Calculated properties

When the reaction Rh(CH2CHCHCH2)(Cp)* + O* → Rh(CH2CHCCH2)(Cp)* + OH* on Rh(111) is calculated with harmonic transition-state theory on RPBE//rev-vdW-DF2 (remark: an adsorbate's ring lies on the surface, and has nearly left its metal), the log10 of the forward rate constant in s⁻¹ (200 °C, per site at unit coverages) is -4.8, the log10 of the forward rate constant in s⁻¹ (300 °C, per site at unit coverages) is -1.8 and the log10 of the forward rate constant in s⁻¹ (400 °C, per site at unit coverages) is 0.3.